O vacancy near the a-Al2O3/ZnO(11-20) interface, ZnO side of interface 1, d = 0.5 Å, NN = 1 Al + 3 Zn / HSE (remark: one site in one model; a metastable level; this method missed its lab check) / defect transition level (+2/+1) above EV of ZnO 2.32 eV / energy from the +2/+1 defect transition level up to the ZnO CBM 0.20 eV / (+2/+1) charge transition level above the a-Al2O3 VBM 2.05 eV / CTL (+2/+1) depth below the a-Al2O3 CBM 3.39 eV / defect transition level (+1/0) above EV of ZnO 1.93 eV / energy from the +1/0 defect transition level up to the ZnO CBM 0.60 eV